Relaxed structures from a DFT study of As on N's site at the threading mixed (a+c) dislocation in AlN (P63mc)

They can include metastable forms and reference structures, such as a clean host or a free molecule. Learned potentials proposed many of the starting structures, and made any amorphous part.

The defect in the dipole's cell (Al336AsN335, charge +1, net moment 1 μB), relaxed in r2SCAN:
672
Lattice="18.421 -18.8895 1.8583 18.7425 18.8895 -2.6399 0 0 9.9566" pbc="T T T"
N 13.578 11.737 -1.669
N 22.907 11.656 -1.535
Al 27.485 7.237 -1.414
N 16.732 11.74 -1.432
N 19.851 11.695 -1.4
Al 25.941 9.856 -1.269
N 21.598 14.375 -1.252
N 18.546 14.416 -1.183
N 15.453 14.507 -1.2
Al 26.063 4.583 -1.055
Al 24.434 7.21 -1.084
Al 13.517 9.893 -1.147
Al 15.119 7.187 -0.996
Al 22.883 9.872 -0.993
Al 24.474 12.522 -1.01
Al 23.028 4.526 -0.852
Al 18.263 7.21 -0.88
Al 21.369 7.202 -0.91
Al 16.669 9.91 -0.92
Al 19.799 9.891 -0.875
Al 15.186 12.651 -0.862
N 20.429 17.103 -0.933
N 17.361 17.169 -0.886
Al 27.889 2.031 -0.781
Al 16.833 4.511 -0.801
Al 19.953 4.519 -0.775
Al 18.334 12.597 -0.75
Al 21.429 12.57 -0.799
Al 24.822 1.87 -0.695
Al 34.529 1.023 -0.589
Al 31.412 1.249 -0.632
Al 18.669 1.821 -0.59
Al 21.75 1.826 -0.62
Al 29.576 -0.502 -0.531
Al 17.072 15.347 -0.505
Al 20.132 15.29 -0.529
Al 26.584 -0.745 -0.433
N 31.866 4.676 -0.304
Al 18.957 18.023 -0.22
Al 28.346 -3.284 -0.071
Al 9.449 0.453 -0.067
Al 33.413 3.716 -0.077
N 7.1 4.412 -0.012
Al 6.568 0.781 0.067
Al 3.518 0.873 0.086
Al 13.176 -3.684 0.229
N 28.972 4.648 0.322
N 8.832 7.09 0.293
Al 5.437 3.538 0.397
N 10.401 9.896 0.433
N 10.376 4.266 0.475
N 27.434 7.253 0.465
Al 30.375 -6.298 0.588
N 8.728 -4.669 0.636
Al 8.625 3.428 0.605
N 25.898 9.883 0.615
Al 11.767 -6.375 0.705
Al 30.543 3.899 0.734
Al 7.19 6.2 0.697
N 11.965 7.108 0.65
N 7.179 -7.277 0.794
N 26.048 4.56 0.825
N 24.412 7.212 0.803
N 13.534 9.913 0.771
Al 29.011 6.409 0.881
N 15.132 7.182 0.917
N 22.854 9.89 0.898
N 24.42 12.563 0.877
Al 10.256 -9.022 0.974
Al 10.28 -3.874 0.999
N 32.745 -1.5 1.046
N 13.677 4.408 0.96
N 23.037 4.511 1.04
Al 10.36 6.113 1.038
N 18.27 7.208 1.024
N 21.364 7.202 0.986
Al 27.471 9.009 1.038
N 16.672 9.922 0.99
N 19.786 9.905 1.024
N 15.184 12.667 1.045
N 27.937 1.954 1.104
N 16.853 4.493 1.106
N 19.969 4.507 1.124
N 21.387 12.599 1.097
Al 8.751 -6.416 1.204
N 5.843 -4.578 1.179
N 24.856 1.832 1.204
Al 11.936 8.953 1.192
N 18.306 12.621 1.153
Al 32.48 -3.301 1.303
N 29.565 -0.532 1.343
N 34.537 1.069 1.315
N 31.442 1.376 1.263
N 12.502 1.611 1.325
N 15.601 1.763 1.306
N 18.692 1.802 1.311
N 21.776 1.806 1.28
Al 25.98 6.348 1.302
Al 27.615 3.747 1.38
Al 13.558 6.249 1.417
Al 24.413 8.985 1.373
Al 13.579 11.72 1.375
N 20.059 15.327 1.367
N 16.974 15.368 1.393
N 7.808 -1.97 1.506
N 20.5 -0.903 1.509
N 23.572 -0.892 1.481
N 26.63 -0.815 1.461
Al 12.159 3.436 1.538
Al 22.927 6.308 1.541
Al 15.093 8.999 1.475
N 4.752 -1.834 1.625
N 11.322 -1.332 1.631
N 14.346 -0.995 1.627
N 17.425 -0.916 1.554
Al 24.606 3.64 1.628
Al 16.72 6.306 1.601
Al 19.841 6.31 1.636
Al 18.234 9.006 1.599
Al 21.341 8.987 1.563
Al 16.725 11.713 1.644
Al 22.925 11.65 1.555
N 22.33 -14.387 1.719
N 19.216 -14.334 1.741
Al 7.402 -3.75 1.737
N 19.219 -3.612 1.733
N 22.299 -3.613 1.698
N 25.397 -3.586 1.731
Al 34.348 -0.744 1.703
Al 15.319 3.58 1.713
Al 21.542 3.614 1.741
Al 19.852 11.681 1.68
N 18.892 18.059 1.677
N 28.493 -3.432 1.816
Al 31.326 -0.498 1.797
N 9.42 0.486 1.794
Al 18.447 3.613 1.769
N 33.386 3.793 1.793
Al 15.362 14.448 1.807
Al 21.58 14.355 1.833
N 16.154 -14.268 1.9
N 20.931 -11.687 1.871
N 24.077 -11.739 1.924
N 19.422 -8.994 1.949
N 22.539 -9.023 1.918
N 17.831 -6.31 1.947
N 20.922 -6.318 1.853
N 24.041 -6.324 1.876
N 16.161 -3.634 1.852
Al 23.356 0.926 1.912
Al 26.46 1.016 1.855
Al 29.584 1.396 1.912
Al 18.506 14.39 1.883
Al 18.87 -17.964 1.985
N 17.833 -11.645 1.974
N 25.683 -9.035 2.033
N 27.193 -6.274 2.034
Al 4.428 -3.642 2.003
N 6.575 0.821 1.956
Al 14.125 0.833 2.004
N 3.533 0.9 1.984
Al 17.188 0.898 1.98
Al 20.268 0.909 1.957
N 16.337 -8.982 2.124
N 13.149 -3.76 2.095
Al 25.155 -1.752 2.142
Al 28.26 -1.603 2.131
Al 33.052 2.013 2.062
Al 20.401 17.079 2.143
Al 20.741 -15.291 2.23
N 14.765 -11.61 2.246
N 14.772 -6.343 2.176
Al 18.997 -1.801 2.19
Al 22.07 -1.795 2.152
Al 11.178 0.52 2.177
Al 17.332 17.134 2.187
Al 17.674 -15.243 2.317
Al 15.937 -1.825 2.272
Al 9.496 -1.491 2.339
Al 6.366 -1.015 2.293
N 5.459 3.573 2.304
Al 22.471 -12.618 2.425
N 13.264 -8.975 2.444
Al 17.722 -4.508 2.438
Al 20.779 -4.508 2.351
Al 23.872 -4.5 2.352
Al 27.023 -4.418 2.432
Al 12.898 -1.971 2.392
Al 3.278 -0.919 2.365
Al 19.373 -12.577 2.456
Al 20.973 -9.904 2.503
Al 24.091 -9.936 2.54
Al 19.39 -7.202 2.51
Al 22.483 -7.216 2.468
N 30.427 -6.176 2.524
N 8.646 3.441 2.498
N 30.411 3.71 2.501
Al 16.316 -12.532 2.647
Al 17.893 -9.879 2.614
Al 25.615 -7.205 2.557
N 11.714 -6.343 2.583
Al 14.711 -4.554 2.645
N 7.216 6.217 2.605
N 11.723 -11.598 2.664
Al 27.229 -9.965 2.73
Al 16.336 -7.205 2.683
Al 8.205 1.595 2.658
Al 5.128 1.744 2.672
Al 2.053 1.808 2.686
Al 28.75 -7.157 2.827
N 10.149 -3.657 2.77
Al 31.958 4.612 2.813
N 28.954 6.366 2.761
Al 14.835 -9.855 2.876
N 10.204 -8.997 2.854
N 27.424 8.982 2.921
Al 13.293 -12.479 3.037
Al 13.293 -7.21 3.005
N 10.415 6.119 2.96
N 8.693 -6.361 3.083
Al 11.706 -4.556 3.1
Al 7.101 4.369 3.052
N 11.968 8.952 3.111
Al 30.597 -4.408 3.234
N 32.239 -3.448 3.16
N 27.521 3.668 3.246
N 25.928 6.313 3.188
Al 11.787 -9.854 3.262
N 13.585 6.24 3.328
N 24.375 8.967 3.261
N 13.577 11.753 3.279
Al 10.265 -7.249 3.449
N 12.14 3.449 3.429
Al 29.08 4.626 3.435
N 22.888 6.284 3.434
Al 8.794 7.065 3.354
N 15.106 9.009 3.386
N 22.907 11.656 3.444
N 24.546 3.598 3.519
N 16.714 6.299 3.506
N 19.816 6.296 3.535
N 18.228 9.013 3.502
N 21.32 8.983 3.458
Al 10.34 9.849 3.502
N 7.295 -3.662 3.602
N 34.268 -0.755 3.587
N 15.298 3.562 3.619
N 21.497 3.584 3.64
Al 10.411 4.285 3.558
Al 27.483 7.239 3.565
N 16.724 11.748 3.555
N 19.85 11.695 3.579
N 31.304 -0.556 3.671
N 18.414 3.589 3.672
Al 11.944 7.109 3.711
Al 25.94 9.856 3.709
N 21.596 14.375 3.725
N 15.405 14.514 3.725
Al 8.847 -4.626 3.755
N 23.312 0.887 3.813
N 26.419 0.965 3.756
N 29.539 1.309 3.804
Al 13.509 9.907 3.844
N 18.54 14.413 3.783
N 18.88 -17.938 3.886
Al 7.228 -7.258 3.893
N 4.349 -3.594 3.893
N 14.098 0.799 3.899
N 17.154 0.865 3.879
N 20.227 0.876 3.857
N 33.032 2.045 3.943
Al 26.063 4.582 3.923
Al 24.434 7.21 3.894
N 25.125 -1.793 4.044
N 28.223 -1.677 4.034
Al 13.652 4.448 4.022
Al 15.116 7.19 3.985
Al 22.882 9.872 3.985
Al 24.474 12.522 3.968
N 20.424 17.103 4.044
N 20.755 -15.265 4.132
N 18.957 -1.835 4.088
N 22.034 -1.829 4.052
Al 32.67 -1.634 4.071
N 11.157 0.552 4.051
Al 23.029 4.524 4.126
Al 18.262 7.211 4.099
Al 21.369 7.202 4.069
Al 16.666 9.914 4.06
Al 19.799 9.891 4.103
Al 15.169 12.657 4.117
N 17.348 17.166 4.092
N 17.676 -15.212 4.211
N 20.747 -4.533 4.249
N 15.895 -1.865 4.168
N 9.436 -1.381 4.239
N 6.303 -0.959 4.194
Al 27.892 2.03 4.199
Al 16.832 4.512 4.177
Al 19.953 4.519 4.203
Al 18.334 12.596 4.23
Al 21.428 12.569 4.179
N 22.482 -12.596 4.327
Al 5.855 -4.599 4.278
N 17.678 -4.538 4.331
N 23.849 -4.528 4.255
N 26.987 -4.47 4.345
N 12.878 -2.026 4.269
N 3.214 -0.873 4.263
Al 31.411 1.233 4.34
Al 24.829 1.861 4.282
N 19.37 -12.558 4.352
N 20.966 -9.898 4.402
N 24.099 -9.933 4.447
N 19.363 -7.213 4.405
N 22.471 -7.226 4.371
Al 34.513 1.003 4.38
Al 12.503 1.676 4.397
Al 15.585 1.792 4.382
Al 18.67 1.821 4.388
Al 21.752 1.824 4.358
Al 20.134 15.289 4.447
N 16.298 -12.51 4.532
N 17.871 -9.873 4.506
N 25.617 -7.222 4.47
N 14.648 -4.591 4.528
Al 26.608 -0.78 4.535
Al 29.57 -0.501 4.459
N 8.153 1.663 4.548
Al 17.094 15.345 4.477
Al 17.404 -17.016 4.612
N 27.248 -9.983 4.645
N 16.292 -7.22 4.572
Al 7.754 -2.044 4.606
Al 17.407 -0.893 4.633
Al 20.478 -0.885 4.587
Al 23.549 -0.869 4.559
N 2.003 1.849 4.584
N 5.084 1.793 4.57
N 28.752 -7.222 4.722
Al 4.721 -1.865 4.704
Al 11.294 -1.212 4.727
Al 14.333 -0.953 4.705
N 31.878 4.683 4.676
Al 19.254 -14.364 4.824
Al 22.351 -14.416 4.794
N 14.795 -9.863 4.761
Al 19.203 -3.595 4.813
Al 22.272 -3.595 4.772
Al 25.357 -3.56 4.794
Al 18.955 18.024 4.76
N 13.246 -12.5 4.914
Al 20.943 -11.699 4.95
N 13.235 -7.239 4.888
Al 20.908 -6.306 4.931
Al 24.01 -6.311 4.949
Al 16.16 -3.608 4.938
Al 28.421 -3.416 4.898
Al 9.448 0.452 4.912
Al 33.415 3.709 4.901
Al 16.214 -14.303 4.992
Al 24.067 -11.754 4.993
Al 19.431 -8.991 5.031
Al 22.528 -9.022 4.992
Al 17.835 -6.297 5.032
N 11.619 -4.636 4.967
Al 6.567 0.781 5.046
N 7.099 4.411 4.966
Al 17.868 -11.657 5.061
N 11.738 -9.878 5.143
Al 25.652 -9.042 5.098
Al 27.134 -6.266 5.097
N 30.133 -4.445 5.056
Al 3.514 0.872 5.064
Al 16.363 -8.979 5.214
Al 13.176 -3.683 5.207
Al 14.82 -11.628 5.34
N 10.206 -7.281 5.327
Al 14.793 -6.323 5.271
N 28.968 4.657 5.296
N 8.828 7.087 5.272
Al 30.305 -6.366 5.41
Al 5.436 3.537 5.376
N 27.433 7.256 5.444
N 10.379 9.883 5.419
Al 13.308 -8.985 5.539
N 10.376 4.266 5.454
N 8.727 -4.668 5.614
Al 8.625 3.428 5.583
N 11.965 7.112 5.628
N 25.898 9.884 5.593
Al 11.767 -6.374 5.683
Al 30.543 3.918 5.695
Al 7.188 6.198 5.676
Al 11.783 -11.623 5.762
N 7.179 -7.277 5.772
N 26.048 4.562 5.804
N 24.412 7.213 5.781
N 13.517 9.957 5.757
N 13.677 4.411 5.939
Al 29.011 6.414 5.86
N 15.125 7.194 5.895
N 22.854 9.889 5.877
N 24.421 12.563 5.855
Al 10.255 -9.021 5.952
Al 10.28 -3.874 5.977
N 32.701 -1.514 5.97
N 23.035 4.513 6.018
Al 10.36 6.114 6.015
N 18.268 7.21 6.002
N 21.363 7.202 5.964
Al 27.471 9.011 6.017
N 16.668 9.927 5.966
N 19.785 9.904 6.002
N 15.164 12.7 6.028
N 27.943 1.958 6.083
N 16.85 4.496 6.084
N 19.967 4.509 6.102
N 18.306 12.622 6.132
N 21.388 12.598 6.075
Al 8.75 -6.416 6.183
N 5.842 -4.577 6.157
N 31.447 1.36 6.237
N 24.851 1.837 6.179
Al 11.932 8.961 6.169
N 29.561 -0.546 6.332
N 34.53 1.066 6.281
N 12.502 1.612 6.303
N 15.601 1.764 6.284
N 18.691 1.804 6.289
N 21.774 1.808 6.257
Al 25.979 6.35 6.281
N 20.081 15.328 6.343
Al 32.66 -3.254 6.438
N 26.605 -0.801 6.422
Al 27.616 3.752 6.358
Al 13.557 6.253 6.396
Al 15.081 9.019 6.45
Al 24.413 8.985 6.351
Al 13.504 11.805 6.355
N 17.045 15.37 6.371
N 17.35 -16.987 6.507
N 7.808 -1.969 6.484
N 17.423 -0.916 6.533
N 20.496 -0.902 6.486
N 23.563 -0.887 6.457
Al 12.159 3.437 6.515
Al 22.926 6.309 6.519
Al 21.34 8.987 6.542
Al 22.926 11.649 6.533
N 4.75 -1.834 6.603
N 11.322 -1.332 6.609
N 14.346 -0.994 6.606
Al 24.604 3.644 6.605
Al 16.716 6.312 6.578
Al 19.839 6.311 6.614
Al 18.23 9.009 6.577
Al 16.712 11.717 6.616
N 22.329 -14.388 6.698
N 19.214 -14.336 6.719
Al 7.402 -3.75 6.715
N 19.215 -3.611 6.711
N 22.288 -3.611 6.674
N 25.363 -3.576 6.699
Al 34.338 -0.74 6.674
Al 15.318 3.581 6.691
Al 18.445 3.614 6.747
Al 21.541 3.616 6.719
Al 19.851 11.679 6.658
N 18.91 18.065 6.654
N 20.93 -11.688 6.849
N 20.92 -6.317 6.832
N 16.16 -3.633 6.83
N 28.369 -3.402 6.788
Al 31.319 -0.498 6.792
N 9.419 0.486 6.773
Al 26.453 1.028 6.825
N 33.387 3.786 6.771
Al 21.592 14.354 6.812
N 16.154 -14.271 6.877
N 24.076 -11.74 6.903
N 19.422 -8.994 6.927
N 22.537 -9.024 6.896
N 17.831 -6.309 6.926
N 24.035 -6.321 6.856
N 6.574 0.821 6.934
Al 20.266 0.911 6.935
Al 23.352 0.93 6.889
Al 29.601 1.435 6.902
Al 18.543 14.387 6.873
Al 15.455 14.458 6.857
Al 18.863 -17.968 6.963
N 17.833 -11.646 6.952
N 25.68 -9.036 7.01
N 27.176 -6.259 7.013
Al 4.428 -3.643 6.981
Al 14.125 0.834 6.982
N 3.531 0.901 6.962
Al 17.188 0.899 6.958
Al 33.052 2.008 7.042
N 16.337 -8.981 7.103
Al 29.906 -4.4 7.058
N 13.149 -3.759 7.073
Al 22.063 -1.793 7.129
Al 25.137 -1.742 7.118
Al 28.204 -1.556 7.099
Al 20.413 17.079 7.123
Al 20.739 -15.292 7.208
N 14.767 -11.608 7.224
N 14.772 -6.343 7.155
Al 18.994 -1.8 7.168
Al 11.178 0.521 7.155
Al 17.353 17.144 7.165
Al 17.671 -15.248 7.294
N 30.309 -6.231 7.303
Al 20.773 -4.508 7.33
Al 23.85 -4.497 7.329
Al 15.936 -1.825 7.251
Al 9.496 -1.491 7.317
Al 6.365 -1.015 7.271
Al 3.276 -0.919 7.343
N 5.459 3.574 7.282
Al 19.372 -12.578 7.435
Al 22.47 -12.619 7.404
N 13.264 -8.974 7.422
Al 22.48 -7.218 7.448
Al 17.72 -4.508 7.417
Al 26.919 -4.416 7.429
Al 12.898 -1.97 7.37
Al 20.972 -9.905 7.481
Al 24.088 -9.937 7.519
Al 19.388 -7.203 7.488
Al 25.607 -7.208 7.538
N 8.646 3.441 7.476
N 30.408 3.694 7.46
Al 16.316 -12.534 7.625
N 11.724 -11.597 7.642
Al 17.893 -9.88 7.593
N 11.714 -6.343 7.561
Al 14.711 -4.554 7.623
Al 8.205 1.595 7.636
N 7.218 6.221 7.585
Al 27.22 -9.973 7.715
Al 16.336 -7.205 7.662
N 10.15 -3.656 7.747
Al 5.127 1.745 7.65
Al 2.052 1.809 7.664
N 28.957 6.361 7.74
N 10.205 -8.996 7.832
Al 28.741 -7.173 7.804
Al 31.955 4.602 7.788
Al 14.837 -9.854 7.854
N 10.415 6.12 7.938
N 27.425 8.98 7.899
Al 13.297 -12.475 8.016
Al 13.293 -7.21 7.983
Al 7.102 4.372 8.03
N 8.693 -6.361 8.061
Al 11.706 -4.555 8.078
N 11.972 8.947 8.086
Al 11.787 -9.853 8.24
N 32.552 -3.257 8.225
N 27.522 3.672 8.224
N 25.929 6.314 8.166
N 24.375 8.968 8.239
N 13.586 6.239 8.307
Al 8.799 7.072 8.334
Al 10.266 -7.249 8.427
N 12.139 3.449 8.407
Al 29.086 4.62 8.416
N 22.888 6.285 8.413
N 15.114 9.002 8.359
N 21.32 8.983 8.437
N 24.544 3.603 8.496
Al 10.41 4.285 8.535
N 16.716 6.296 8.483
N 19.817 6.296 8.513
N 18.23 9.011 8.48
Al 10.362 9.87 8.479
N 7.298 -3.662 8.58
N 34.311 -0.709 8.561
N 15.298 3.562 8.598
N 21.496 3.585 8.618
Al 8.849 -4.626 8.733
N 31.329 -0.532 8.663
N 26.404 0.984 8.727
N 18.414 3.589 8.65
Al 11.944 7.108 8.688
N 20.226 0.877 8.835
N 23.308 0.89 8.791
N 29.543 1.322 8.787
N 18.877 -17.939 8.863
Al 7.228 -7.258 8.871
N 4.357 -3.594 8.87
N 14.098 0.799 8.877
N 17.153 0.865 8.857
N 33.039 2.053 8.926
N 22.031 -1.829 9.03
N 25.116 -1.783 9.023
N 28.167 -1.595 8.983
N 11.158 0.552 9.029
Al 13.652 4.447 9
N 20.755 -15.265 9.11
N 15.895 -1.865 9.146
N 18.956 -1.835 9.066
Al 32.732 -1.559 9.1
N 17.675 -15.214 9.188
N 20.747 -4.533 9.228
N 23.847 -4.524 9.234
N 12.878 -2.027 9.247
N 9.438 -1.381 9.217
N 6.306 -0.958 9.172
N 3.221 -0.872 9.241
N 19.37 -12.558 9.33
N 22.483 -12.594 9.305
Al 5.86 -4.599 9.256
N 17.678 -4.538 9.309
N 26.977 -4.438 9.328
N 20.968 -9.897 9.38
N 24.105 -9.927 9.426
N 19.364 -7.213 9.383
N 22.476 -7.225 9.35
Al 12.503 1.676 9.375
Al 15.584 1.792 9.36
N 16.297 -12.511 9.51
N 17.871 -9.874 9.484
N 25.638 -7.211 9.45
N 14.648 -4.591 9.506
Al 23.541 -0.865 9.54
N 8.154 1.663 9.526
N 5.087 1.793 9.548
Al 17.4 -17.017 9.589
N 27.257 -9.97 9.63
N 16.292 -7.22 9.55
Al 7.756 -2.045 9.585
Al 17.407 -0.893 9.612
Al 20.475 -0.884 9.566
N 2.009 1.851 9.562
N 14.795 -9.865 9.74
N 28.818 -7.169 9.733
As 30.635 -4.02 9.675
Al 4.726 -1.865 9.682
Al 11.294 -1.213 9.705
Al 14.333 -0.953 9.683
Al 19.253 -14.365 9.802
Al 22.351 -14.415 9.773
Al 19.202 -3.595 9.792
Al 22.27 -3.594 9.753
Al 25.342 -3.548 9.79
N 13.245 -12.507 9.894
Al 20.943 -11.699 9.928
N 13.235 -7.239 9.867
Al 20.911 -6.306 9.91
Al 24.018 -6.308 9.928
N 11.619 -4.637 9.945
Al 16.159 -3.608 9.916
Al 16.214 -14.305 9.97
Al 24.07 -11.751 9.972
Al 17.867 -11.658 10.039
Al 19.431 -8.991 10.009
Al 22.53 -9.021 9.971
Al 17.835 -6.297 10.01
N 11.739 -9.88 10.121
Al 25.659 -9.033 10.08
Al 27.163 -6.243 10.085
Al 16.363 -8.98 10.192
Al 14.793 -6.323 10.25
Al 14.819 -11.631 10.319
N 10.206 -7.282 10.305
Al 13.308 -8.986 10.517
Al 11.784 -11.624 10.741
N 17.361 -16.976 11.485
